Calculated properties

Within r²SCAN, the (10-3) surface of Ca2B2O5 (P21/c) (ending in O (out of CaBO4) over CaBO3 (out of CaBO4) and CaBO) is found to have a surface relaxation Δz of the outer O atoms (relative to the slab center, outward positive) of -0.28 Å. Within r²SCAN, the (100) surface plane of La₅Au₂ intermetallic (C2/c) (terminated by La over Au) is found to have a surface relaxation Δz of the outer La atoms (relative to the slab center, outward positive) of -0.18 Å. Within r²SCAN, the (100) surface plane of Pu₃Si₂ (plutonium silicide) (P2₁/c) (terminated by Si over Pu) is found to have a surface relaxation Δz of the outer Si atoms (relative to the slab center, outward positive) of -0.09 Å. a cubic vanadium mononitride(111) slab (terminated by half a layer of V over N) was studied in r²SCAN, where its surface relaxation Δz of the outer V atoms (relative to the slab center, outward positive) equals -0.40 Å.